BEEF-vdW run on SrCaAu2Zn2 (11-20) (space group P-3m1), 9.0 Å thick layer (remark: doubtful: it includes the strain energy of another functional's geometry) finished: surface energy = 0.74 J/m²
DFT-PBEsol run on CaSc4Ga5 (110) (space group P4/mmm), 7.1 Å thick layer finished: surface energy = 1.18 J/m²
r2SCAN+SOC run on CsCoF3 (11-20) (space group P63/mmc), 6.2 Å thick layer (remark: doubtful: it includes the strain energy of another functional's geometry) finished: surface energy = 0.26 J/m²
mBEEF run on Bi3SeS3 (010) (space group P21/m), 9.6 Å thick layer (remark: doubtful: it includes the strain energy of another functional's geometry) finished: surface energy = 0.17 J/m²
DFT-PBEsol run on CsSnBi (space group P63mc), (10-10) surface, 7.9 Å film finished: surface energy = 0.41 J/m²
DFT-HSE06 run on Sc4RuCo (100) (space group I422), 15.6 Å thick layer (remark: doubtful: it includes the strain energy of another functional's geometry) finished: surface energy = 1.21 J/m²
DFT-r2SCAN run on Y3CuO (100) (space group Cmcm), 3.6 Å thick layer finished: surface energy = 0.99 J/m²
DFT-r2SCAN run on Pt2NiAl4 (10-10) (space group R-3m), 6.0 Å thick layer finished: surface energy = 1.79 J/m²
DFT-PBEsol run on Mg2ZnO3 (space group P4/nmm), (100) surface, 9.0 Å film finished: surface energy = 2.06 J/m²
DFT (LDA) run on Ag2PbBr4 (110) (space group C2/m), 12.7 Å thick layer (remark: doubtful: it includes the strain energy of another functional's geometry) finished: surface energy = 0.18 J/m²
HSE12s run on Ti3Rh2Pd (110) (space group P4/mmm), 8.2 Å thick layer (remark: doubtful: it includes the strain energy of another functional's geometry) finished: surface energy = 1.84 J/m²
DFT-HSE06 run on NaC (010) (space group Immm), 16.2 Å thick layer finished: surface energy = 0.52 J/m²
DFT-r2SCAN run on Rb2AuCl (10-10) (space group R-3m), 8.1 Å thick layer finished: surface energy = 0.28 J/m²
vdW-DF3-opt1 run on LiNbOsSn (110) (space group F-43m), 13.4 Å thick layer (remark: doubtful: it includes the strain energy of another functional's geometry) finished: surface energy = 2.16 J/m²
HSE12s run on Cu4Al (0001) (space group P-3m1), 20.3 Å thick layer (remark: doubtful: it includes the strain energy of another functional's geometry) finished: surface energy = 1.47 J/m²
r2SCAN+D3(BJ)+SOC run on Y3PtAl3Ge2 (10-10) (space group P-62m), 18.0 Å thick layer finished: surface energy = 1.30 J/m²
r2SCAN+rVV10 run on CoGa2Al6 (001) (space group Immm), 18.7 Å thick layer finished: surface energy = 1.16 J/m²
PET-OMat-S (machine-learned potential) run on Mg2Pd4AuBi (space group R-3m), (11-20) surface, 4.5 Å film finished: surface energy = 0.83 J/m²
mBEEF run on YHfP2 (11-20) (space group R-3m), 5.7 Å thick layer (remark: doubtful: it includes the strain energy of another functional's geometry) finished: surface energy = 1.52 J/m²
DFT-r2SCAN run on BaSn2O3 (001) (space group Imma), 10.3 Å thick layer finished: surface energy = 0.27 J/m²
MACE-MPA-0 (machine-learned potential) run on NbCo4Al5 (110) (space group P4/mmm), 8.0 Å thick layer finished: surface energy = 2.00 J/m²
r2SCAN+rVV10 run on SrW2O6 (010) (space group C2/m), 17.6 Å thick layer finished: surface energy = 1.20 J/m²
PET-OMat-S (machine-learned potential) run on MnNi2Ga3 (110) (space group P4/mmm), 7.7 Å thick layer finished: surface energy = 1.17 J/m²
WC run on NiAg2Cu4 (11-20) (space group R3m), 5.3 Å thick layer (remark: doubtful: it includes the strain energy of another functional's geometry) finished: surface energy = 1.77 J/m²